First-principles data

DFT (r2SCAN) gives a Ga atom (bonded to 4 O; 3.55 Å from the defect) at an O vacancy (charge +2; the missing O was bonded to 2 Ga and 1 Zn; nearest metals Ga at 1.9 Å, Ga at 2.2 Å, Zn at 2.5 Å, Ga at 3.4 Å and Ga at 3.5 Å) in a-GaZnO (Ga:Zn = 2:1) (remark: such values missed their lab check; a learned potential made the glass) a gallium-71 quadrupolar coupling C_Q of -18.5 MHz and a quadrupolar asymmetry parameter η_Q of 0.16.
HSE06 on r²SCAN geometries gives a Ga atom (bonded to 4 O at 1.81 to 1.95 Å) in a-InGaO (In:Ga = 1:5) (defect-free quenched configuration #8) (remark: such values missed their lab check; a learned potential made the glass) a gallium-71 quadrupolar coupling C_Q of 20.3 MHz.
DFT (r2SCAN) predicts that a Ga atom (bonded to 4 O; to 5 O without the defect; 2.26 Å from the defect) at an O vacancy holding one H (charge +1; as H on metal; the missing O was bonded to 1 Ga and 3 Zn; nearest metals Zn at 1.6 Å, Ga at 2.3 Å, Zn at 2.5 Å, Ga at 3.0 Å and Zn at 3.2 Å) in amorphous InGaZnO_x (In/Ga/Zn molar ratio 1/3/6) (remark: such values missed their lab check; a learned potential made the glass) has a gallium-71 quadrupolar coupling C_Q of 18.7 MHz and a quadrupolar asymmetry parameter η_Q of 0.54.
LAK on r²SCAN geometries gives a Ga atom (bonded to 4 O; 2.94 Å from the defect) at interstitial H (charge -1; as a hydroxyl; nearest metals Ga at 2.5 Å, In at 2.5 Å, In at 2.9 Å, In at 2.9 Å and Ga at 2.9 Å) in a-InGaO (In:Ga = 2:1) (remark: such values missed their lab check; a learned potential made the glass; metals trap two of the electrons, and in HSE06 such forms are almost never as stable as charge +1; includes a lasting rearrangement of the glass) a gallium-71 quadrupolar coupling C_Q of -14.8 MHz.
DFT (r2SCAN) gives a Ga atom (with a share of the trapped electrons; neighbours O at 1.87, 1.92 and 1.95 Å; nearest metal Ga at 2.49 Å; 3.81 Å from the defect) at interstitial H (charge -1; as a hydroxyl; nearest metals Ga at 2.4 Å, In at 2.6 Å, Ga at 2.7 Å, Ga at 2.8 Å and Ga at 3.1 Å) in a-InGaO (In:Ga = 1:2) (remark: such values missed their lab check; a learned potential made the glass; metals trap two of the electrons, and in HSE06 such forms are almost never as stable as charge +1; includes a lasting rearrangement of the glass) a gallium-71 quadrupolar coupling C_Q of -30.9 MHz and a quadrupolar asymmetry parameter η_Q of 0.42.
LAK on r²SCAN geometries predicts that a Ga atom (bonded to 4 O; 2.43 Å from the defect) at interstitial H (charge +1; as a hydroxyl; nearest metals Ga at 2.4 Å, Ga at 2.5 Å, Ga at 3.0 Å, Ga at 3.1 Å and Ga at 3.2 Å) in non-crystalline Ga2O3 (remark: such values missed their lab check; a learned potential made the glass; the sign means little, as η is near 1) has a gallium-71 quadrupolar coupling C_Q of -16.9 MHz.
HSE06 on r²SCAN geometries gives a Ga atom (bonded to 4 O at 1.82 to 1.92 Å) in amorphous Ga-Zn oxide (Ga:Zn = 1:1) (defect-free, quenched sample 5) (remark: such values missed their lab check; a learned potential made the glass) a gallium-71 quadrupolar coupling C_Q of 13.3 MHz.
HSE06 on r²SCAN geometries gives a Ga atom (bonded to 4 O; 3.59 Å from the defect) at interstitial H (charge -1; as H on metal; nearest metals Zn at 1.7 Å, Zn at 1.8 Å, Zn at 2.8 Å, Zn at 3.3 Å and Zn at 3.4 Å) in a-GaZnO (Ga:Zn = 1:5) (remark: such values missed their lab check; a learned potential made the glass; usually not the lowest form at this charge) a gallium-71 quadrupolar coupling C_Q of 8.1 MHz.